[r2SCAN + SOC] C21H14F2OS (space group No. 4): band gap E_g including spin-orbit coupling (r2SCAN) = 2.71 eV
[r2SCAN + SOC] Lu2O2(O2) (space group No. 12): band gap E_g including spin-orbit coupling (r2SCAN) = 4.24 eV
[r2SCAN + SOC] NaPdBr5 (space group No. 15): band gap E_g including spin-orbit coupling (r2SCAN) = 0.00 eV
[r2SCAN + SOC] NaBrF6 (space group No. 12): band gap E_g including spin-orbit coupling (r2SCAN) = 3.95 eV
[r2SCAN + SOC] CaCdF4 (space group P4/mmm): band gap E_g including spin-orbit coupling (r2SCAN) = 4.97 eV
[r2SCAN + SOC] CsCdRhF6 (space group Imma): band gap E_g including spin-orbit coupling (r2SCAN) = 1.49 eV
[r2SCAN + SOC] Sn2SF2 (space group C2/m): band gap E_g including spin-orbit coupling (r2SCAN) = 1.71 eV
[r2SCAN + SOC] K3AuBr2 (space group No. 139): band gap E_g including spin-orbit coupling (r2SCAN) = 3.27 eV
[r2SCAN + SOC] Fr3Ca2I2Cl5 (space group No. 139): band gap E_g including spin-orbit coupling (r2SCAN) = 4.58 eV
[r2SCAN + SOC] Cs3Sr2Br5Cl2 (space group I4/mmm): band gap E_g including spin-orbit coupling (r2SCAN) = 4.97 eV
[r2SCAN + SOC] NaAgHgCl4 (space group No. 74): band gap E_g including spin-orbit coupling (r2SCAN) = 1.33 eV
[r2SCAN + SOC] Na3CeY3Se8 (space group R-3m): band gap E_g including spin-orbit coupling (r2SCAN) = 1.01 eV
[r2SCAN + SOC] ScAlF6 (space group No. 148): band gap E_g including spin-orbit coupling (r2SCAN) = 7.50 eV
[r2SCAN + SOC] K2TlScBr6 (space group R3): band gap E_g including spin-orbit coupling (r2SCAN) = 3.10 eV
[r2SCAN + SOC] C4HClN2S2 (space group P21/c): band gap E_g including spin-orbit coupling (r2SCAN) = 1.72 eV
[r2SCAN + SOC] Sr4PI5 (space group No. 12): band gap E_g including spin-orbit coupling (r2SCAN) = 2.32 eV
[r2SCAN + SOC] C14H12ClN5 (space group P-1): band gap E_g including spin-orbit coupling (r2SCAN) = 3.40 eV
[r2SCAN + SOC] K3LiPd2O6 (space group No. 12): band gap E_g including spin-orbit coupling (r2SCAN) = 1.67 eV
[r2SCAN + SOC] Rb2LiAlF6 (space group R-3m): band gap E_g including spin-orbit coupling (r2SCAN) = 8.50 eV
[r2SCAN + SOC] beta-KBiP2Se6: band gap E_g including spin-orbit coupling (r2SCAN) = 1.41 eV
[r2SCAN + SOC] SrHgAl2Br8 (space group R-3): band gap E_g including spin-orbit coupling (r2SCAN) = 3.48 eV
[r2SCAN + SOC] C6H3CsN2O6 (space group No. 2): band gap E_g including spin-orbit coupling (r2SCAN) = 1.63 eV
[r2SCAN + SOC] K3Mg2SnCl9 (space group P-3m1): band gap E_g including spin-orbit coupling (r2SCAN) = 3.66 eV
[r2SCAN + SOC] sibirskite (CaBO2(OH)): band gap E_g including spin-orbit coupling (r2SCAN) = 5.69 eV